{"compound": "CrIn₂CsF₆", "space_group": "Pnnm", "method": "r2SCAN+U", "calculated least direct gap [eV]": 2.92}
{"compound": "PbEu2S3", "space_group": "P-3m1", "method": "r2SCAN+rVV10", "wavelength (dip in reflectance) [nm]": 510, "reflectance (dip in reflectance) [%]": 18}
{"compound": "Ga₂Ir₂CoMn₂V", "space_group": "P-4m2", "method": "DFT-r2SCAN", "site moments (V) [μB]": -2.24, "site moments (Mn) [μB]": 3.29, "site moments (Co) [μB]": 1.34, "site moments (Ga) [μB]": -0.04}
{"compound": "Pb₂IF₃", "space_group": "Cmcm", "method": "r2SCAN + spin-orbit coupling", "valence spin splitting [meV]": 0.00, "valence spin splitting coefficient α [eV Å]": 0.00, "conduction spin splitting [meV]": 0.00, "conduction spin splitting coefficient α [eV Å]": 0.00}
{"compound": "ScYBrCl₂", "space_group": "C2/m", "method": "r2SCAN+rVV10", "volume [Å³ per atom]": 26.9}
{"compound": "U₃AgRb₂S₈", "space_group": "Cm", "method": "r2SCAN+rVV10", "effective density of valence states at 300 K [per cm³]": 1.2e+20, "distance to the next valence band of its spin [eV]": 0.08, "distance to the valence top of the other spin [eV]": 0.62}
{"compound": "Cr₂VB₄", "space_group": "Immm", "method": "DFT-r2SCAN", "remark": "metallic, and in good metals electrons carry most of the heat", "bulk over shear modulus": 1.01, "longitudinal sound speed [km/s]": 9.51, "transverse sound speed [km/s]": 6.21, "mean sound speed [km/s]": 6.81, "Debye temperature [K]": 1007, "minimum lattice thermal conductivity [W/(m K)]": 3.0}
{"compound": "AuCa₂SrBa", "space_group": "P4/mmm", "method": "DFT-r2SCAN", "plasma frequency [eV]": 2.88, "rms Fermi velocity [×10⁵ m/s]": 4.41, "resistivity times mean free path [×10⁻¹⁶ Ω m²]": 27.7, "lowest plasma frequency [eV]": 2.69, "highest plasma frequency [eV]": 3.22, "resistivity times mean free path along best axis [×10⁻¹⁶ Ω m²]": 21.2}
{"compound": "GaPdLiF₆", "space_group": "P-31c", "method": "DFT-r2SCAN", "mean electron mass [electron masses]": 31.00}
{"compound": "C4H14Br2N2NiO6", "space_group": "P21/c", "method": "r2SCAN+U+rVV10", "bulk over shear modulus": 2.12, "longitudinal sound speed [km/s]": 4.28, "transverse sound speed [km/s]": 2.30, "mean sound speed [km/s]": 2.57, "Debye temperature [K]": 360, "minimum lattice thermal conductivity [W/(m K)]": 1.1}
{"compound": "Ag₈Ge", "space_group": "I4/mmm", "method": "DFT-r2SCAN", "mean interband ε2 from 800 to 2500 nm": 60}
{"compound": "La₂Te", "space_group": "Cmcm", "method": "r2SCAN+rVV10", "volume [Å³ per atom]": 33.1}